Crystal & System & Method & Remark & Result \\
\hline
amorphous SiO2 with 4.1 F per nm² & etch step (*O)SiF3 + CF4(g) → *OCF3 + SiF4(g) (CF4 breaking the last Si-O back bond; once the site has reacted with 1 HF), at the Si that starts bonded to F at 1.56, F at 1.57, F at 1.57 and O at 1.61 Å, whose 1.61 Å bond breaks, 1.45 nm² cell & transition-state theory on HSE06-D3(BJ)//r2SCAN+rVV10 & r2SCAN+rVV10 missed its lab check on barriers; one patch of a glass that a learned potential made; one site of one small amorphous model; the surface is metastable, as it has a lower form & log10 of the reaction rate per free site in s⁻¹ from the gas phase at 1 Torr and 25 °C -53.8; log10 of the reaction rate per free site in s⁻¹ from the gas phase at 1 Torr and 250 °C -30.1; log10 of the reaction rate per free site in s⁻¹ from the gas phase at 1 Torr and 600 °C -17.3; log10 of the rate constant in s⁻¹ for passage from the adsorbed state through the TS at 25 °C -44.5 \\
hydrogen-passivated silicon (110) surface & reaction SnH4(g) + H* → SnH3* + H2(g) (exchange with a surface group; the molecule's Sn atom gives one of its own H atoms to the leaving group, and takes the surface's) at a surface Si atom, surface supercell of 1.25 nm² & transition-state theory on RPBE//r2SCAN+rVV10 & not checked against measurements & log10 of the reaction rate per free site in s⁻¹ from the gas at 1 Torr and 400 °C -10.8; log10 of the reaction rate per free site in s⁻¹ from the gas at 1 Torr and 600 °C -7.2; log10 of the reaction rate per free site in s⁻¹ from the gas at 1 Torr and 800 °C -4.9; log10 of the reaction rate per free site in s⁻¹ from the gas at 1 Torr and 1000 °C -3.3 \\